Q: What does r²SCAN+rVV10 give for amorphous Si76N24 at 2.615 g/cm³ (remark: a learned potential made the glass; this method failed its lab check; its conductivities tend to be low)?
A: The thermal conductivity at 100 K from Allen-Feldman theory is 0.431 W/mK, the thermal conductivity at 150 K from Allen-Feldman theory is 0.603 W/mK, the thermal conductivity at 200 K from Allen-Feldman theory is 0.710 W/mK, the thermal conductivity at 250 K from Allen-Feldman theory is 0.777 W/mK, the thermal conductivity at 400 K from Allen-Feldman theory is 0.871 W/mK and the thermal conductivity at 500 K from Allen-Feldman theory is 0.897 W/mK.

Task: estimate the r²SCAN+rVV10 result for amorphous Nb-doped HfO2 (10 cation % Nb) (remark: a learned potential made the glass; this method failed its lab check; its conductivities tend to be low).
Answer: thermal conductivity at 600 K from Allen-Feldman theory 1.04 W/mK